Relaxed structures from a DFT study of the step O-H* + Si2Cl6 → O-Si(SiCl3)Cl2* + HCl (SiCl3 = trichlorosilyl) on hydroxylated monoclinic HfO2(-111), with 2.3 terminal OH and 2.3 bridging OH per nm²

They can include metastable forms, forms that only their symmetry keeps from distorting, and reference structures, such as a clean host or a free molecule. Many lattices were held, and may come from another functional. Learned potentials proposed many of the starting structures, and made any amorphous part.

A slab (5 Cl, 11 H, 36 Hf, 78 O and 2 Si atoms), relaxed in r2SCAN+rVV10 with the first 45 atoms held:
132
Lattice="11.8704 0 0 -4.9449 11.0328 0 0 0 25" pbc="T T F"
H 5.751 0.775 4.754
H 0.148 4.439 4.75
H 6.411 8.122 4.751
O 6.536 0.742 5.306
O 0.933 4.409 5.303
O 7.196 8.091 5.304
H 7.313 2.317 5.539
H 1.708 5.995 5.537
H -3.897 9.674 5.537
O 7.827 3.063 5.944
O 2.221 6.74 5.943
O -3.384 10.418 5.944
O 10.59 0.437 6.467
O 4.985 4.115 6.467
O -0.62 7.793 6.467
O 4.18 0.523 6.641
O -1.425 4.201 6.641
O 4.84 7.878 6.641
Hf 9.5 2.307 7.013
Hf 3.895 5.984 7.013
Hf -1.71 9.662 7.013
O 1.743 1.992 7.059
O 8.008 5.67 7.058
O 2.403 9.348 7.057
Hf 6.26 0.164 7.235
Hf 3.756 2.563 7.218
Hf 0.655 3.841 7.234
Hf -1.849 6.241 7.217
Hf 6.92 7.519 7.234
Hf 4.416 9.918 7.217
O 8.253 0.694 7.278
O 2.648 4.372 7.278
O -2.957 8.05 7.277
Hf 0.508 0.409 7.537
Hf 6.774 4.087 7.537
Hf 1.168 7.764 7.537
O 5.817 2.115 7.938
O 0.213 5.793 7.937
O 6.478 9.47 7.937
O -0.555 2.245 8.128
O 5.71 5.923 8.128
O 0.105 9.6 8.128
O 8.502 3.201 8.479
O 2.897 6.879 8.478
O -2.708 10.556 8.478
O 3.696 2.754 9.181
O -1.908 6.444 9.187
O 4.358 10.118 9.184
O 6.602 0.143 9.536
O 1.006 3.819 9.532
O 7.28 7.508 9.544
O 0.209 0.292 9.689
O 6.476 3.983 9.687
O 0.864 7.661 9.69
Hf 5.492 1.977 10.039
Hf -0.117 5.657 10.048
Hf 6.15 9.334 10.04
Hf -0.268 2.274 10.286
Hf 5.998 5.964 10.289
Hf 0.383 9.634 10.332
O 4.226 0.412 10.388
O 9.624 1.678 10.414
O -1.38 4.084 10.358
O 4.021 5.37 10.417
O 4.883 7.773 10.355
O -1.592 9.032 10.426
Hf 8.512 3.49 10.499
Hf 2.9 7.181 10.497
Hf -2.689 10.843 10.504
Hf 8.356 0.121 10.726
Hf 2.757 3.806 10.715
Hf -2.83 7.456 10.752
O 1.779 1.78 11.107
O 8.04 5.476 11.113
O 2.41 9.164 11.107
O 7.231 1.944 11.239
O 1.634 5.636 11.235
O -3.975 9.304 11.268
O 4.559 3.03 11.57
O -1.053 6.657 11.602
O 5.202 10.357 11.592
O -0.28 2.525 12.311
O 5.996 6.241 12.321
O 0.312 9.848 12.385
O 8.796 3.487 12.643
O 3.209 7.203 12.652
O -2.382 10.844 12.723
O 2.422 3.686 12.791
O 3.083 11.024 12.822
O -3.118 7.36 12.872
Hf 1.468 1.693 13.245
Hf 7.732 5.349 13.243
Hf 2.104 9.038 13.246
O 5.595 1.421 13.481
Hf 7.594 1.931 13.55
Hf 4.494 3.263 13.525
O -0.005 5.04 13.481
Hf 1.995 5.605 13.535
O 6.245 8.763 13.496
Hf -3.684 9.307 13.497
Hf -1.082 6.794 13.616
Hf 5.122 10.575 13.556
O 0.223 0.104 13.724
O 6.514 3.783 13.729
O 0.908 7.427 13.698
Hf -1.269 3.433 13.782
Hf 4.992 7.155 13.783
Hf -0.579 10.929 13.89
O 4.064 5.267 14.137
O 9.661 1.56 14.152
O 3.266 1.76 14.243
O 9.51 5.248 14.269
O 3.92 9.012 14.304
O -1.555 8.922 14.403
O 0.426 2.705 14.824
O 6.683 6.383 14.832
O 1.159 10.082 14.806
H 0.94 3.457 15.232
H 7.2 7.054 15.322
H 1.655 10.792 15.286
O 1.714 4.975 15.442
O 7.304 1.386 15.478
O -3.721 8.733 15.464
H 2.463 4.959 16.044
Si -2.187 8.79 16.042
H 8.051 1.398 16.082
Cl -0.903 6.996 16.296
Cl -1.35 10.835 16.421
Si -2.868 8.617 18.284
Cl 7.915 6.879 18.468
Cl -4.114 10.169 18.779
Cl -1.352 8.569 19.655

A slab (5 Cl, 11 H, 36 Hf, 78 O and 2 Si atoms), relaxed in rev-vdW-DF2 with the first 45 atoms held:
132
Lattice="11.8704 0 0 -4.9449 11.0328 0 0 0 25" pbc="T T F"
H 5.751 0.775 4.754
H 0.148 4.439 4.75
H 6.411 8.122 4.751
O 6.536 0.742 5.306
O 0.933 4.409 5.303
O 7.196 8.091 5.304
H 7.313 2.317 5.539
H 1.708 5.995 5.537
H -3.897 9.674 5.537
O 7.827 3.063 5.944
O 2.221 6.74 5.943
O -3.384 10.418 5.944
O 10.59 0.437 6.467
O 4.985 4.115 6.467
O -0.62 7.793 6.467
O 4.18 0.523 6.641
O -1.425 4.201 6.641
O 4.84 7.878 6.641
Hf 9.5 2.307 7.013
Hf 3.895 5.984 7.013
Hf -1.71 9.662 7.013
O 1.743 1.992 7.059
O 8.008 5.67 7.058
O 2.403 9.348 7.057
Hf 6.26 0.164 7.235
Hf 3.756 2.563 7.218
Hf 0.655 3.841 7.234
Hf -1.849 6.241 7.217
Hf 6.92 7.519 7.234
Hf 4.416 9.918 7.217
O 8.253 0.694 7.278
O 2.648 4.372 7.278
O -2.957 8.05 7.277
Hf 0.508 0.409 7.537
Hf 6.774 4.087 7.537
Hf 1.168 7.764 7.537
O 5.817 2.115 7.938
O 0.213 5.793 7.937
O 6.478 9.47 7.937
O -0.555 2.245 8.128
O 5.71 5.923 8.128
O 0.105 9.6 8.128
O 8.502 3.201 8.479
O 2.897 6.879 8.478
O -2.708 10.556 8.478
O 3.691 2.753 9.194
O -1.913 6.443 9.2
O 4.354 10.118 9.197
O 6.606 0.143 9.55
O 1.01 3.82 9.545
O 7.283 7.51 9.558
O 0.21 0.289 9.705
O 6.475 3.979 9.702
O 0.864 7.657 9.706
Hf 5.493 1.976 10.052
Hf -0.117 5.656 10.062
Hf 6.149 9.333 10.055
Hf -0.266 2.274 10.31
Hf 6 5.963 10.313
O 4.222 0.41 10.409
O 9.624 1.673 10.429
O -1.384 4.082 10.379
O 4.02 5.364 10.431
O 4.879 7.771 10.376
O -1.592 9.027 10.441
Hf 0.386 9.634 10.358
Hf 8.506 3.483 10.518
Hf 2.895 7.174 10.516
Hf -2.696 10.837 10.521
Hf 2.755 3.8 10.747
Hf 8.354 0.115 10.758
Hf -2.831 7.45 10.783
O 1.776 1.778 11.138
O 8.037 5.472 11.143
O 2.409 9.161 11.139
O 7.226 1.937 11.275
O 1.629 5.628 11.272
O -3.979 9.297 11.305
O 4.563 3.023 11.606
O -1.049 6.652 11.637
O 5.207 10.353 11.627
O -0.289 2.517 12.349
O 5.985 6.231 12.358
O 0.305 9.839 12.424
O 8.797 3.482 12.679
O 3.21 7.196 12.689
O 2.421 3.676 12.837
O -2.38 10.84 12.757
O -3.121 7.349 12.914
O 3.081 11.016 12.868
Hf 1.466 1.685 13.291
Hf 7.73 5.341 13.288
Hf 2.102 9.031 13.293
O 5.594 1.409 13.527
O -0.005 5.03 13.527
O 6.245 8.751 13.535
Hf -3.679 9.3 13.55
Hf 7.595 1.924 13.609
Hf 4.491 3.251 13.573
Hf 1.995 5.599 13.591
Hf 5.121 10.562 13.604
Hf -1.087 6.786 13.662
O 0.223 0.096 13.79
Hf -1.271 3.421 13.841
O 6.512 3.776 13.793
Hf 4.99 7.142 13.843
O 0.905 7.422 13.761
Hf -0.585 10.914 13.95
O 9.657 1.55 14.22
O 4.06 5.256 14.204
O 3.262 1.749 14.311
O 9.507 5.239 14.335
O 3.919 9.001 14.371
O -1.566 8.914 14.458
O 0.429 2.696 14.885
O 6.687 6.375 14.894
O 1.158 10.072 14.869
H 0.949 3.462 15.299
H 1.661 10.798 15.349
H 7.211 7.071 15.37
O 7.293 1.365 15.546
O 1.704 4.961 15.509
O -3.741 8.699 15.525
H 2.462 4.938 16.118
Si -2.2 8.77 16.124
H 8.046 1.376 16.16
Cl -0.894 6.986 16.366
Cl -1.361 10.825 16.499
Si -2.897 8.599 18.374
Cl 7.905 6.835 18.582
Cl -4.174 10.154 18.852
Cl -1.367 8.589 19.755

A slab (5 Cl, 11 H, 36 Hf, 78 O and 2 Si atoms), relaxed in PBEsol with the first 45 atoms held:
132
Lattice="11.8704 0 0 -4.9449 11.0328 0 0 0 25" pbc="T T F"
H 5.751 0.775 4.754
H 0.148 4.439 4.75
H 6.411 8.122 4.751
O 6.536 0.742 5.306
O 0.933 4.409 5.303
O 7.196 8.091 5.304
H 7.313 2.317 5.539
H 1.708 5.995 5.537
H -3.897 9.674 5.537
O 7.827 3.063 5.944
O 2.221 6.74 5.943
O -3.384 10.418 5.944
O 10.59 0.437 6.467
O 4.985 4.115 6.467
O -0.62 7.793 6.467
O 4.18 0.523 6.641
O -1.425 4.201 6.641
O 4.84 7.878 6.641
Hf 9.5 2.307 7.013
Hf 3.895 5.984 7.013
Hf -1.71 9.662 7.013
O 1.743 1.992 7.059
O 8.008 5.67 7.058
O 2.403 9.348 7.057
Hf 6.26 0.164 7.235
Hf 3.756 2.563 7.218
Hf 0.655 3.841 7.234
Hf -1.849 6.241 7.217
Hf 6.92 7.519 7.234
Hf 4.416 9.918 7.217
O 8.253 0.694 7.278
O 2.648 4.372 7.278
O -2.957 8.05 7.277
Hf 0.508 0.409 7.537
Hf 6.774 4.087 7.537
Hf 1.168 7.764 7.537
O 5.817 2.115 7.938
O 0.213 5.793 7.937
O 6.478 9.47 7.937
O -0.555 2.245 8.128
O 5.71 5.923 8.128
O 0.105 9.6 8.128
O 8.502 3.201 8.479
O 2.897 6.879 8.478
O -2.708 10.556 8.478
O 3.698 2.759 9.181
O -1.907 6.449 9.187
O 4.36 10.123 9.184
O 6.603 0.147 9.538
O 1.007 3.825 9.533
O 7.281 7.513 9.545
O 0.213 0.292 9.689
O 6.479 3.984 9.685
O 0.868 7.662 9.689
Hf 5.492 1.975 10.033
Hf -0.119 5.655 10.043
Hf 6.15 9.33 10.036
Hf -0.263 2.278 10.286
O -1.383 4.084 10.349
Hf 6.001 5.968 10.289
O 4.879 7.773 10.347
Hf 0.387 9.639 10.334
O 4.222 0.413 10.38
O 9.627 1.682 10.422
O 4.022 5.374 10.423
O -1.59 9.036 10.434
Hf 8.509 3.491 10.502
Hf 2.895 7.183 10.501
Hf -2.695 10.843 10.509
Hf 8.358 0.125 10.729
Hf 2.759 3.811 10.718
Hf -2.828 7.462 10.759
O 1.773 1.784 11.11
O 8.033 5.479 11.117
O 2.405 9.167 11.113
O 7.23 1.944 11.245
O 1.633 5.635 11.242
O -3.976 9.302 11.277
O 4.561 3.028 11.567
O -1.054 6.654 11.601
O 5.203 10.352 11.588
O -0.281 2.537 12.31
O 5.992 6.252 12.321
O 0.309 9.859 12.385
O 8.794 3.493 12.645
O 3.206 7.206 12.655
O -2.384 10.849 12.726
O 2.429 3.69 12.79
O 3.088 11.03 12.819
O -3.116 7.362 12.872
Hf 7.729 5.354 13.247
Hf 1.464 1.697 13.251
Hf 2.095 9.046 13.255
O 5.597 1.436 13.495
Hf 7.6 1.938 13.54
Hf 4.492 3.265 13.522
O 0 5.048 13.488
Hf 1.998 5.612 13.528
O 6.248 8.772 13.512
Hf -3.677 9.312 13.505
Hf -1.086 6.792 13.615
Hf 5.12 10.574 13.551
O 0.222 0.107 13.735
O 6.514 3.788 13.745
O 0.908 7.431 13.719
Hf -1.262 3.433 13.79
Hf 4.993 7.158 13.79
Hf -0.577 10.935 13.9
O 9.659 1.565 14.161
O 3.268 1.765 14.244
O 4.06 5.274 14.152
O 9.514 5.251 14.266
O 3.921 9.018 14.299
O -1.562 8.923 14.402
O 0.436 2.724 14.816
O 6.694 6.406 14.828
O 1.166 10.113 14.803
H 0.969 3.522 15.202
H 1.681 10.881 15.241
H 7.227 7.131 15.267
O 1.707 4.906 15.423
O 7.31 1.306 15.458
O -3.735 8.674 15.468
H 8.09 1.281 16.037
H 2.481 4.855 16.008
Si -2.193 8.772 16.052
Cl -0.92 6.983 16.297
Cl -1.383 10.837 16.407
Si -2.788 8.648 18.337
Cl 8.028 6.91 18.673
Cl -4.009 10.213 18.877
Cl -1.173 8.66 19.605
